Computed values

crystal & system & method & remark & result \\
\hline
Ga vacancy near the SiO₂/GaN(1-100) interface & GaN side of interface 2, depth 6.2 Å, 4 N first neighbours & TASK & one site in one model; one charge is only metastable; the defect moves or rebonds away from this site; the same calculation in HSE06 missed its lab check & trap energy ET − EV for the +2/0 transition, with respect to the GaN valence band -0.12 eV \\
•N≡Si2Ga dangling bond with an added F, near the interface of Si₃N₄ on polar-face GaN & amorphous Si₃N₄ on GaN(0001) (Ga face), interface no. 1, 1.1 Å from the interface into the Si₃N₄ & HISS & one site in one model; a metastable level in HSE06; the glass itself may hold the carrier; a lower structure may be missing; a nearby site is lower; a lower state of another sort isn't counted; the defect moves or rebonds away from this site; the carrier is trapped on other atoms nearby; the same calculation in HSE06 missed its lab check & trap energy ET − EV for the +1/0 transition, with respect to the GaN valence band 0.54 eV \\
near-interface N vacancy in Al₂O₃/GaN(0001) & depth 0.9 Å in the GaN, N-polar (000-1) face against Al₂O₃, interface 2 & TASK & one site in one model; includes a wider rearrangement of the stack; the defect moves or rebonds away from this site; an unsure charge correction; the same calculation in HSE06 missed its lab check & trap energy ET − EV for the +3/+1 transition, with respect to the GaN valence band 0.89 eV \\
Ga vacancy near the pseudomorphic Al₀.₂₅Ga₀.₇₅N/GaN(0001) interface & in Al₀.₂₅Ga₀.₇₅N, 6.1 Å from interface 2 (GaN (000-1), N face, against Al₀.₂₅Ga₀.₇₅N), 4 N neighbours & r2SCAN & one site in one model; the same calculation in HSE06 missed its lab check & trap energy ET − EV for the 0/-1 transition, with respect to the GaN valence band 0.86 eV; trap energy ET − EV for the -1/-2 transition, with respect to the GaN valence band 1.22 eV; trap energy ET − EV for the -2/-3 transition, with respect to the GaN valence band 1.61 eV \\
V_Al near the interface of coherently strained Al₀.₅Ga₀.₅N on GaN(0001) & in Al₀.₅Ga₀.₅N, 1.0 Å from interface 2 (GaN (000-1), N face, against Al₀.₅Ga₀.₅N), 4 N neighbours & HSE06 & one site in one model; a metastable level; a broken-symmetry spin state; this method missed its lab check & trap energy ET − EV for the +1/0 transition, with respect to the GaN valence band 0.63 eV; thermodynamic transition level (+1/0), energy below the conduction band edge of GaN 2.58 eV; trap energy ET − EV for the +1/0 transition, with respect to the Al₀.₅Ga₀.₅N valence band 1.00 eV; thermodynamic transition level (+1/0), energy below the conduction band edge of Al₀.₅Ga₀.₅N 3.15 eV \\
V_Ga + 2 H near the Al₂SiO₅/GaN(0001) interface & depth 3.5 Å in the GaN, Ga-polar (0001) face against Al₂SiO₅, interface 1 & HSE06 & one site in one model; a metastable level; a broken-symmetry spin state; this method missed its lab check & trap energy ET − EV for the +1/0 transition, with respect to the GaN valence band 0.58 eV \\
near-interface O vacancy in HfO₂/GaN(0001) & a-HfO₂/GaN(000-1) N-face, interface 2, 3.9 Å into the a-HfO₂, site bonded to 4 Hf & HSE06 & one site in one model; one charge is only metastable; the defect moves or rebonds away from this site; a lower structure may be missing; this method missed its lab check & trap energy ET − EV for the +2/+1 transition, with respect to the GaN valence band 4.32 eV; thermodynamic transition level (+2/+1), energy below the conduction band edge of GaN -1.11 eV; Et − Ev (+2/+1), a-HfO₂ 5.20 eV; E_CBM(a-HfO₂) − ε(+2/+1) 0.35 eV; trap energy ET − EV for the +2/0 transition, with respect to the GaN valence band 3.50 eV; thermodynamic transition level (+2/0), energy below the conduction band edge of GaN -0.28 eV \\